DFT results

## wurtzite GaN co-doped with Ca (12.5% of cation sites) and Ge (12.5% of cation sites), stress-free, Ga36Ca6Ge6N48 SQS supercell, one configuration
GGA-PBEsol results
remark: the same calculation in r2SCAN+rVV10 missed its lab check
high-frequency dielectric constant perpendicular to the c axis: 6.13
optical dielectric constant along the c-axis: 6.26

## wurtzite GaN co-doped with Ca (8.33% of cation sites) and Si (8.33% of cation sites), film orientation (0001), 0% biaxial strain, Ga40Ca4Si4N48 simulation cell, one quasi-random structure
r²SCAN+rVV10 results
remark: this method missed its lab check
high-frequency dielectric constant perpendicular to the c axis: 5.38
optical dielectric constant along the c-axis: 5.53

## wurtzite GaN co-doped with Sr (25% of cation sites) and Ti (25% of cation sites), stress-free, Ga24Sr12Ti12N48 SQS supercell, one configuration
GGA-PBEsol results
remark: the same calculation in r2SCAN+rVV10 missed its lab check
high-frequency dielectric constant perpendicular to the c axis: 6.97
optical dielectric constant along the c-axis: 6.94

## Sr-doped wurtzite Zn0.67Mg0.33O with Sr on 16.7% of cation sites, stress-free, Zn24Mg16Sr8O48 SQS supercell, one configuration
r²SCAN results
remark: the same calculation in r2SCAN+rVV10 missed its lab check
high-frequency dielectric constant perpendicular to the c axis: 3.56
optical dielectric constant along the c-axis: 3.60

## wurtzite GaN co-doped with Mg (8.33% of cation sites) and Si (8.33% of cation sites), film orientation (0001), +2% biaxial strain, Ga40Mg4Si4N48 simulation cell, one quasi-random structure
DFT-LDA results
remark: the same calculation in r2SCAN+rVV10 missed its lab check
high-frequency dielectric constant perpendicular to the c axis: 5.66
optical dielectric constant along the c-axis: 5.71